With LAK, we obtain for MgAl₂SnO₆ (space group #164) a threshold energy for strong absorption (10 per micrometer) of 5.654 eV, a reflectivity at 589 nm of 8.369 %, a refractive index at a wavelength of 589 nm of 1.813, an optical constant k at λ = 589 nm of 0.040, a refractive index at a wavelength of 193 nm of 1.929 and an optical constant k at λ = 193 nm of 0.241.

Calculations on Mg₂Pb₂S₂TeSe (space group #6) with mTASK yield a threshold energy for strong absorption (10 per micrometer) of 3.071 eV, a reflectivity at 589 nm of 17.23 %, a refractive index at a wavelength of 589 nm of 2.419, an optical constant k at λ = 589 nm of 0.000, a refractive index at a wavelength of 193 nm of 1.922 and an optical constant k at λ = 193 nm of 1.268.

Calculations on SbScO₃ (space group #160) with r2SCAN meta-GGA yield a threshold energy for strong absorption (10 per micrometer) of 4.160 eV, a reflectivity at 589 nm of 14.12 %, a refractive index at a wavelength of 589 nm of 2.204, an optical constant k at λ = 589 nm of 0.000, a refractive index at a wavelength of 193 nm of 2.498 and an optical constant k at λ = 193 nm of 1.490.

With r2SCAN meta-GGA, we obtain for Cs₂LiRhF₆ (space group #225) a threshold energy for strong absorption (10 per micrometer) of 5.360 eV, a reflectivity at 589 nm of 6.855 %, a refractive index at a wavelength of 589 nm of 1.709, an optical constant k at λ = 589 nm of 0.000, a refractive index at a wavelength of 193 nm of 2.961 and an optical constant k at λ = 193 nm of 0.720.